Computed values

We ran PBEsol on a (010) film of ZnMg2Si (film thickness ~8 Å, plane indexed on the ordered lattice, Cd replacing the outermost Mg atoms) and found that its mean distance to the nearest neighbour is 2.541 Å, its height between the outermost atoms is 6.352 Å and its distance from a replaced site to the nearest atom of the rest of the film is 2.546 Å.
We ran r2SCAN on Ni2Se3(10-11) (R-3c) (10.0 Å slab) and found that its mean distance to the nearest neighbour is 2.306 Å, its distance between the film's outermost nuclei is 8.981 Å and its shortest distance between two atoms is 2.238 Å.
When the (001) facet of sodium chloride (NaCl) (5.6 Å slab) is calculated with r2SCAN (remark: doubtful), the mean distance to the nearest neighbour is 2.752 Å and the shortest distance between two atoms is 2.752 Å.
We ran r2SCAN on the (100) surface of Au3SbBi2 (Cmcm) (6.8 Å film) and found that its mean distance to the nearest neighbour is 2.835 Å, its distance between the film's outermost nuclei is 4.557 Å and its shortest distance between two atoms is 2.755 Å.
We ran PBEsol on a (10-10) film of Bi2Ti6P (film thickness ~12 Å, plane indexed on the ordered lattice, Sc replacing the outermost Ti atoms) and found that its mean distance to the nearest neighbour is 2.578 Å, its height between the outermost atoms is 10.90 Å and its distance from a replaced site to the nearest atom of the rest of the film is 2.635 Å.
When the (100) surface of Mg2HfO4 (C2/m) (15.8 Å film) is calculated with HSE06, the mean distance to the nearest neighbour is 1.959 Å, the distance between the film's outermost nuclei is 13.87 Å and the shortest distance between two atoms is 1.899 Å.
When a (11-20) film of SnSc2N (film thickness ~10 Å, plane indexed on the ordered lattice, Y replacing the outermost Sc atoms) is calculated with PBEsol, the mean distance to the nearest neighbour is 2.372 Å, the height between the outermost atoms is 8.509 Å and the distance from a replaced site to the nearest atom of the rest of the film is 2.151 Å.
We ran HSE06 on the (10-11) facet of sodium bismuthide (Na3Bi) (P-3c1) (10.3 Å slab) and found that its mean distance to the nearest neighbour is 3.139 Å, its distance between the film's outermost nuclei is 9.343 Å and its shortest distance between two atoms is 3.047 Å.